Simulation summary

With PET-OMat-S (machine-learned potential), we obtain for WPt4Al3 [P4/mmm] a frequency of the lowest Γ-point optical mode (negative values denote imaginary frequencies) of 36.90 cm-1.